DFT results

| Formula | Case | Functional | Remark | Result |
|---|---|---|---|---|
| the aqueous cleavage of the Si-N bond of Si(NH2)3-NH2 (a cluster model of silicon nitride) by water (helped by H2PO4⁻) | 3 further explicit waters, etchant at 1 mol/L, associative path | ωB97M-V/C-PCM//B3LYP-D4 | this method missed its lab check | ΔG of the reactant complex vs. separated reactants (25 °C) 27.7 kJ mol⁻¹; activation free energy from the separated reactants to the first transition state (Si–O bond formation) at 25 °C 39.8 kJ mol⁻¹; free energy of intermediate 1 (adduct) at 25 °C with respect to the separated reactants -5.9 kJ mol⁻¹; ΔG(TS2, 2 H transfers) vs. separated reactants at 25 °C 11.2 kJ mol⁻¹; Gibbs free energy change from the separated reactants to the second intermediate, an adduct, at 25 °C -28.8 kJ mol⁻¹; ΔG‡ for Si-O bond formation via TS3 measured from the separated reactants at 25 °C 37.4 kJ mol⁻¹ |
| the aqueous cleavage of the Si-H bond of Si(GeH3)2(OH)-H (a cluster model of SiGe) by HF2⁻ | 3 further explicit waters, etchant at 1 mol/L, associative path | ωB97M-V/SMD//B3LYP-D4 | this method missed its lab check | ΔG of the reactant complex vs. separated reactants (25 °C) 17.7 kJ mol⁻¹; activation free energy from the separated reactants to the first transition state (Si–F bond formation) at 25 °C 47.2 kJ mol⁻¹; relative Gibbs energy of the intermediate adduct (25 °C, separated reactants taken as zero) 33.4 kJ mol⁻¹; Gibbs free energy of TS2 (Si–H cleavage and 2 H transfers) relative to the separated reactants at 25 °C 72.7 kJ mol⁻¹; Gibbs free energy change from the separated reactants to the product complex at 25 °C -67.2 kJ mol⁻¹ |